InBiO$_{4}$ (Cmmm, no. 65), (010) slab, film thickness 10.6 Å | HSE06 hybrid DFT | E$_{vac}$ − E$_{CBM}$ 7.19 eV
Y$_{5}$PdAl$_{4}$ (P4/mmm, no. 123) | DFT (PBEsol) | density of states N(E) averaged over approximately E$_{F}$ ± 0.4 eV 0.498 states/eV per atom
GeSnSTe (Cm, no. 8) | r2SCAN meta-GGA (remark: doubtful: the result may have an error that comes from the set-up or the analysis) | theoretical energy band gap 0.25 eV
IrIn$_{2}$O$_{6}$ (P4$_{2}$/mnm, no. 136), (001) slab, film thickness 19.7 Å | r2SCAN meta-GGA | net magnetization 0.22 μB per atom
Ga$_{3}$AlN$_{4}$ (Pmm2, no. 25), O$_\text{N}$ (next to 1 Al and 3 Ga), on 1 of 16 sublattice sites | r2SCAN meta-GGA (remark: doubtful) | net magnetic moment of the simulation cell (spin only) 0.305 μB | maximum local spin moment 0.014 μB
Hf$_{2}$CoNiSi$_{4}$ (Pm, no. 6) | DFT (PBEsol) | average volume per atom 13.6 Å^3/atom
ZrIrSi, slab model of the (100) surface, approx. thickness 13 Å, Sn instead of the outermost Si | HSE06 hybrid DFT | work function φ 4.47 eV
CuGa$_{2}$AsSe$_{2}$ (Cmc2$_{1}$, no. 36), (010) slab, film thickness 3.4 Å | SOGGA (remark: doubtful: it includes the strain energy of another functional's geometry) | surface energy σ 0.35 J/m^2
iron disilicide, slab model of the (110) surface, approx. thickness 8 Å, Cr instead of the outermost Fe | DFT (PBEsol) (remark: doubtful) | density of states N(E) averaged over approximately E$_{F}$ ± 0.2 eV 0.583 states/eV per atom | degree of spin polarisation around E$_{F}$ 12.10 % | maximum local spin moment 2.450 μB
Sc$_{8}$Ni$_{6}$InSn (P2/m, no. 10) | vdW-DF2 (remark: doubtful: it includes the strain energy of another functional's geometry) | formation energy from the elements -0.43 eV per atom
Zr$_{2}$TiGeO$_{8}$ (Imm2, no. 44), (010) slab, film thickness 9.9 Å | DFT (PBEsol) | theoretical min. direct gap 1.835 eV
AlGaSeSTe (Cc, no. 9) | r2SCAN meta-GGA | average bond length from Ga to its 4 closest atoms 2.426 angstrom | average bond length from Al to its 4 closest atoms 2.432 angstrom
Pb$_{3}$CdSn$_{3}$Te$_{7}$ (P1, no. 1), Te$_\text{Pb}^{0}$ (site 2 of 3), pure-element reservoirs, 28-atom supercell | PET-OMat-S (machine-learned potential) | ΔE$_{f}$ 1.30 eV
Ta$_{4}$FeP (P4/mcc, no. 124), Fe$_\text{Ta}^{0}$, 24-atom supercell | r2SCAN meta-GGA (remark: doubtful) | density of states N(E) averaged over approximately E$_{F}$ ± 0.4 eV 0.721 states/eV per atom | degree of spin polarisation around E$_{F}$ 0.48 % | net magnetic moment of the simulation cell (spin only) 1.196 μB | maximum local spin moment 2.826 μB
ScInN2 (C2/c), C substituting for N (next to 3 In and 3 Sc), 1 in 16 | DFT (PBEsol) | substitution energy 3.56 eV
TiTaC$_{2}$ (P4mm, no. 99) | HSE06 hybrid DFT | density of states N(E) averaged over approximately E$_{F}$ ± 0.4 eV 0.224 states/eV per atom
Y$_{2}$NBi (P4/nmm, no. 129), (100) slab, film thickness 4.5 Å | r2SCAN meta-GGA | average nearest-neighbor distance 2.392 angstrom | film thickness (nucleus to nucleus) 2.945 angstrom | shortest interatomic contact 2.158 angstrom
InAg$_{6}$Al (P4/mmm, no. 123) | r2SCAN meta-GGA | average volume per atom 17.5 Å^3/atom
ScInGa$_{2}$O$_{6}$ (Cm, no. 8), N$_\text{O}$ (next to 3 Ga), on 1 of 18 sublattice sites | r2SCAN+D3(BJ)-ATM | substitution energy 4.41 eV
CaAg$_{2}$In, slab model of the (10-10) surface, slab thickness of about 8 Å, surface indexed in the ordered cell | BEEF-vdW | work function φ 3.60 eV
hafnium indium carbide MAX phase, Ta$_\text{Hf}$, Ta doping level: 25% | r2SCAN meta-GGA | lattice parameter a 3.263 angstrom | lattice constant c 14.70 angstrom | ⟨d$_{NN}$⟩ (dopant site, 3-fold coordination) 2.216 angstrom | relative variation of the volume per atom -3.367 %
SnGe$_{2}$Si$_{5}$ (Pm, no. 6), P$_\text{Ge}$ (next to 3 Si and 1 Sn), on 1 of 8 sublattice sites | r2SCAN meta-GGA | substitution energy 0.35 eV
Mg$_{3}$Y$_{4}$Ru$_{2}$ (P2/m, no. 10) | SG4 (remark: doubtful: it includes the strain energy of another functional's geometry) | formation energy from the elements -0.15 eV per atom
HgGaSbTe (R3m), (11-20) surface, 4.4 Å film | N12-SX (remark: doubtful: it includes the strain energy of another functional's geometry) | surface energy σ 0.20 J/m^2
WNi6Ga (P4/mmm), Si substituting for Ga, 1 in 4 | DFT (PBEsol) | density of states N(E) averaged over approximately E$_{F}$ ± 0.4 eV 0.754 states/eV per atom
Fr$_{2}$Se (Fm-3m, no. 225), (110) slab, film thickness 11.9 Å | HSE06 hybrid DFT | theoretical min. direct gap 1.948 eV
BeHg$_{4}$Te$_{5}$ (Cm, no. 8), (010) slab, film thickness 8.9 Å | DFT (PBEsol) | VBM depth below vacuum 4.97 eV
IrRh$_{5}$Al$_{6}$ (C2/m, no. 12), Ge$_\text{Al}$ (next to 2 Ir and 6 Rh), on 1 of 18 sublattice sites | r2SCAN+SOC | density of states N(E) averaged over approximately E$_{F}$ ± 0.4 eV 0.369 states/eV per atom
YZr$_{2}$Ga$_{9}$ (P4/mmm, no. 123), Nb$_\text{Zr}$, on 1 of 4 sublattice sites | HSE06 hybrid DFT | density of states N(E) averaged over approximately E$_{F}$ ± 0.4 eV 0.348 states/eV per atom
Nb$_{4}$AsP$_{3}$ (Cm, no. 8), As$_\text{P}^{0}$ (site 5 of 6), pure-element reservoirs, 32-atom supercell | DFT (PBEsol) | ΔE$_{f}$ 0.75 eV
LiCdInTeSe2 (P1) | HSE06 hybrid DFT | θ$_{D}$ from elastic constants 186.3 K
Ca3Au2AgIn3 (P-62m), (10-10) surface, 13.7 Å film | WC (remark: doubtful) | density of states N(E) averaged over approximately E$_{F}$ ± 0.2 eV 0.472 states/eV per atom